Simulation summary

- LiO₂Cl (space group Cmcm): DFT (LDA) (remark: doubtful: it relaxed to a cell whose proportions differ from the given one's by over 8%) elastic Debye temperature θD 394.4 K
- NaNCO (space group Cmcm): rVV10 elastic Debye temperature θD 362.6 K
- ordered Mg₀.₂₅Zn₀.₇₅S₀.₅Se₀.₅ (space group Pmm2): HSE12s elastic Debye temperature θD 307.6 K
- CdTiGa2 (space group P4/mmm): DFT (r2SCAN) elastic Debye temperature θD 346.9 K
- ordered Hg₀.₂₅Zn₀.₇₅S₀.₅Se₀.₅ (space group Pmm2): hybrid DFT (HSE06) elastic Debye temperature θD 256.2 K
- Hf3Nb3Pt2 (space group Pmm2), on the lattice of Ta3Nb3Pt2: DFT (r2SCAN) elastic Debye temperature θD 347.0 K
- TiRhCoGa (space group I-4m2): PET-OMat-S (machine-learned potential) elastic Debye temperature θD 364.2 K
- Ba4NiAu (space group C2/m): DFT-PBEsol elastic Debye temperature θD 105.0 K